1. Cl-for-Ni substitution at the CSL interface of NiAl(110) and 3C-SiC(111) (Si-terminated), 1 solute per 1.16 nm², 10:14 surface unit cell match, twist angle 10.9°, SiC strain 1.4% and -0.6%: r2SCAN (remark: not checked against measurements; an idealized interface, with no sites tried inside the SiC) free-surface segregation energy from a substitutional site in bulk NiAl (negative if bound) (solute on the NiAl fracture surface) -5.04 eV
2. substitutional Cl on the Al site at the NiAl(110)/Ru(0001) coincidence interface, solute coverage 1 atom per 0.93 nm², 8:15 coincidence cell, 30° rotation, Ru strained -0.2% and -2.2%: r2SCAN (remark: not checked against measurements; an idealized interface, with no sites tried inside the Ru; the conductor would break within itself first) free-surface segregation energy from a substitutional site in bulk NiAl (negative if bound) (solute on the NiAl fracture surface) -4.11 eV